Simulation summary

According to r²SCAN, H_i migration in Al3Ni2 [No. 164] (remark: not checked against measurements) has an E_m in the (001) plane (w/o ZPE) of 0.63 eV and a (001) in-plane migration barrier with zero-point correction of 0.61 eV.

According to PBEsol on rescaled r2SCAN geometries, P migration by the interstitial mechanism in NiSi [Pnma] (at rest P takes a site of Ni and pushes that atom out) (remark: not checked against measurements; reaching this path from the most stable site may cost more) has an E_m in the (001) plane (w/o ZPE) of 1.78 eV and a diffusion barrier in the (001) plane with r2SCAN zero-point correction of 1.76 eV.

At the r2SCAN+rVV10 on rescaled r2SCAN geometries level, N migration by the interstitial mechanism in Ru2Al3 [I4/mmm] (remark: not checked against measurements; reaching this path from the most stable site may cost more) shows an E_m in the (001) plane (w/o ZPE) of 1.42 eV and a diffusion barrier in the (001) plane with r2SCAN zero-point correction of 1.39 eV.

At the PBEsol on rescaled r2SCAN geometries level, H migration by the interstitial mechanism in TiAlN2 [I41/amd] (remark: not checked against measurements; by separate channels that join only at a higher energy) shows an E_m in the (001) plane (w/o ZPE) of 0.24 eV and a diffusion barrier in the (001) plane with r2SCAN zero-point correction of 0.15 eV.